First-principles data

Calculations on a (100)-cut slab of TaSiP (around 8 Å in thickness, indices relative to the ordered structure's axes, outermost Ta exchanged for Nb) with HSE06 yield a vacuum work function of 4.70 eV. With HSE06, we obtain for a (1 1 0)-oriented surface of W8Mo in I4/mmm, No. 139 (20.0 Å slab) a vacuum work function of 4.95 eV. In the lab, YSi2 (phase not stated) shows a work function of 3 eV. Calculations on a (1 1 0)-oriented surface of tetragonal yttrium disilicide (13.8 Å slab) with r2SCAN+SOC yield a vacuum work function of 3.92 eV. With PBEsol, we obtain for a (1 1 0)-oriented surface of Ta4Rh in I4/m, No. 87 (5.0 Å slab) a vacuum work function of 4.16 eV. With r²SCAN, we obtain for the (110) surface of CuAl5 in Pmmm (9.0 Å film) a vacuum work function of 3.90 eV. Calculations on the (100) surface of LuAu3 in Pmmn (9.8 Å film) with HSE06 yield a vacuum work function of 4.24 eV. Calculations on a (0 0 1)-oriented surface of Ca8Mg2Rh in C2/m, No. 12 (13.4 Å slab) with r2SCAN+SOC yield a vacuum work function of 2.92 eV. With r²SCAN, we obtain for a (0 0 1)-oriented surface of CuAu2Te4 in C2/m, No. 12 (12.1 Å slab) a vacuum work function of 4.72 eV. With HSE06, we obtain for the (111) surface of Ba6Sr2Pd in Fm-3m (21.6 Å film) (remark: doubtful) a vacuum work function of 2.32 eV. With r2SCAN+D3(BJ), we obtain for a sheet of PtV2Te6 in C2/m (2 layers) a vacuum work function of 5.09 eV. Calculations on a (1 0 0)-oriented surface of Ni4CuSn in C2/m, No. 12 (11.5 Å slab) with vdW-DF yield a vacuum work function of 3.95 eV. Calculations on a (10-10)-oriented surface of Hf2VN3 in P-3m1, No. 164 (10.8 Å slab) with PBEsol (remark: doubtful) yield a vacuum work function of 3.94 eV. Calculations on the (001) surface of Mg8Rh2Au in C2/m (12.4 Å film) with LDA yield a vacuum work function of 2.51 eV. With PBEsol, we obtain for a (0 0 1)-oriented surface of RuNiGeSi in P21, No. 4 (13.9 Å slab) a vacuum work function of 4.54 eV. Calculations on the (010) surface of W3CrB4 in Imm2 (7.7 Å film) with PBEsol yield a vacuum work function of 4.77 eV. Calculations on the (100) surface of ScPtPdZn in I-4m2 (4.1 Å film) with PBEsol yield a vacuum work function of 3.88 eV. With HSE06, we obtain for a (1 0 0)-oriented surface of ScRhCuSi2 in I-4m2, No. 119 (5.7 Å slab) a vacuum work function of 4.41 eV. Calculations on a (11-20)-cut slab of In2AuCoSb2 (around 9 Å in thickness, indices relative to the ordered structure's axes, outermost In exchanged for Ga) with r²SCAN yield a vacuum work function of 4.54 eV. With r²SCAN, we obtain for a (1 1 0)-oriented surface of fluorite-type PtSn2 in Fm-3m, No. 225 (11.4 Å slab) a vacuum work function of 4.57 eV. Calculations on a (0 0 1)-oriented surface of Pt8Te in I4/mmm, No. 139 (4.0 Å slab) with PBEsol yield a vacuum work function of 5.43 eV. With PBEsol, we obtain for a (0 0 1)-oriented surface of rock-salt cerium monoxide (7.4 Å slab) a vacuum work function of 2.22 eV. Calculations on a (1 0 0)-oriented surface of Ni5Al3 in Pbam, No. 55 (7.4 Å slab) with HSE06 yield a vacuum work function of 4.37 eV. Calculations on a (1 0 0)-oriented surface of Zr2AgAl2 in P4/mbm, No. 127 (16.6 Å slab) with HSE06 yield a vacuum work function of 3.82 eV. With HSE03, we obtain for a (10-10)-oriented surface of YCuPb in P63mc, No. 186 (11.8 Å slab) a vacuum work function of 4.37 eV.